When a neutral La-on-Au antisite defect in LaAuGa₂ in R-3m (32-atom cell) is calculated with OFR2, the average DOS within approximately ±0.4 eV of the Fermi level is 0.464 states/eV per atom.